{"formula": "pair of neutral Zn and Bi atoms in vacuum", "case": "lowest electronic state found, head-on collision, vs. center-of-mass energy", "xc": "scalar-relativistic CCSD(T)", "remark": "not checked against measurements", "minimum interatomic separation R_min in a collision at 300 eV [Å]": 0.926}
{"formula": "pair of neutral Ti and Pt atoms in vacuum", "case": "lowest electronic state found, head-on collision, vs. center-of-mass energy", "xc": "scalar-relativistic PBE0", "remark": "not checked against measurements", "minimum interatomic separation R_min in a collision at 300 eV [Å]": 0.853, "minimum interatomic separation R_min in a collision at 1000 eV [Å]": 0.636, "minimum interatomic separation R_min in a collision at 3000 eV [Å]": 0.4543}
{"formula": "pair of neutral Na and Kr atoms in vacuum", "case": "lowest electronic state found, head-on collision, vs. center-of-mass energy", "xc": "scalar-relativistic CCSD(T)", "remark": "not checked against measurements", "minimum interatomic separation R_min in a collision at 1 eV [Å]": 2.260, "minimum interatomic separation R_min in a collision at 3 eV [Å]": 1.940, "minimum interatomic separation R_min in a collision at 10 eV [Å]": 1.602, "minimum interatomic separation R_min in a collision at 30 eV [Å]": 1.279, "minimum interatomic separation R_min in a collision at 100 eV [Å]": 0.929, "minimum interatomic separation R_min in a collision at 300 eV [Å]": 0.693}
{"formula": "pair of neutral Mn and As atoms in vacuum", "case": "lowest electronic state found, head-on collision, vs. center-of-mass energy", "xc": "scalar-relativistic LDA", "remark": "not checked against measurements", "minimum interatomic separation R_min in a collision at 1 eV [Å]": 1.658, "minimum interatomic separation R_min in a collision at 3 eV [Å]": 1.586, "minimum interatomic separation R_min in a collision at 10 eV [Å]": 1.441, "minimum interatomic separation R_min in a collision at 30 eV [Å]": 1.247, "minimum interatomic separation R_min in a collision at 100 eV [Å]": 0.999, "minimum interatomic separation R_min in a collision at 300 eV [Å]": 0.775}
{"formula": "pair of neutral Na and W atoms in vacuum", "case": "lowest electronic state found, head-on collision, vs. center-of-mass energy", "xc": "scalar-relativistic Hartree-Fock", "remark": "not checked against measurements", "minimum interatomic separation R_min in a collision at 300 eV [Å]": 0.742, "minimum interatomic separation R_min in a collision at 1000 eV [Å]": 0.527, "minimum interatomic separation R_min in a collision at 3000 eV [Å]": 0.3622}
{"formula": "an isolated pair of neutral Ge and Au atoms", "case": "lowest electronic state found, head-on collision, by centre-of-mass energy", "xc": "scalar-relativistic LDA", "remark": "not checked against measurements", "minimum interatomic separation R_min in a collision at 1 eV [Å]": 1.760, "minimum interatomic separation R_min in a collision at 3 eV [Å]": 1.700, "minimum interatomic separation R_min in a collision at 10 eV [Å]": 1.568, "minimum interatomic separation R_min in a collision at 30 eV [Å]": 1.385, "minimum interatomic separation R_min in a collision at 100 eV [Å]": 1.146, "minimum interatomic separation R_min in a collision at 300 eV [Å]": 0.915}
{"formula": "pair of neutral Si and Ge atoms in vacuum", "case": "lowest electronic state found, head-on collision, vs. center-of-mass energy", "xc": "scalar-relativistic CCSD(T)", "remark": "not checked against measurements", "minimum interatomic separation R_min in a collision at 1000 eV [Å]": 0.4796, "minimum interatomic separation R_min in a collision at 3000 eV [Å]": 0.3185}
{"formula": "pair of neutral As and Br atoms in vacuum", "case": "lowest electronic state found, head-on collision, vs. center-of-mass energy", "xc": "scalar-relativistic CCSD(T)", "remark": "not checked against measurements", "minimum interatomic separation R_min in a collision at 1000 eV [Å]": 0.608}
{"formula": "an isolated pair of neutral Al and Pt atoms", "case": "lowest electronic state found, head-on collision, by centre-of-mass energy", "xc": "scalar-relativistic PBE0", "remark": "not checked against measurements; lacks spin-orbit coupling, which matters here", "minimum interatomic separation R_min in a collision at 1 eV [Å]": 1.665, "minimum interatomic separation R_min in a collision at 3 eV [Å]": 1.605, "minimum interatomic separation R_min in a collision at 10 eV [Å]": 1.468, "minimum interatomic separation R_min in a collision at 30 eV [Å]": 1.278, "minimum interatomic separation R_min in a collision at 100 eV [Å]": 1.032}
{"formula": "pair of neutral Ne and Rb atoms in vacuum", "case": "lowest electronic state found, head-on collision, vs. center-of-mass energy", "xc": "scalar-relativistic CCSD(T)", "remark": "not checked against measurements", "minimum interatomic separation R_min in a collision at 1000 eV [Å]": 0.4569, "minimum interatomic separation R_min in a collision at 3000 eV [Å]": 0.2985}
{"formula": "pair of neutral Cr and Pb atoms in vacuum", "case": "lowest electronic state found, head-on collision, vs. center-of-mass energy", "xc": "scalar-relativistic Hartree-Fock", "remark": "not checked against measurements", "minimum interatomic separation R_min in a collision at 300 eV [Å]": 0.900, "minimum interatomic separation R_min in a collision at 1000 eV [Å]": 0.658, "minimum interatomic separation R_min in a collision at 3000 eV [Å]": 0.4734}
{"formula": "an isolated pair of neutral He and Mn atoms", "case": "lowest electronic state found, head-on collision, by centre-of-mass energy", "xc": "scalar-relativistic r2SCAN", "remark": "not checked against measurements", "minimum interatomic separation R_min in a collision at 1000 eV [Å]": 0.2177, "minimum interatomic separation R_min in a collision at 3000 eV [Å]": 0.1156}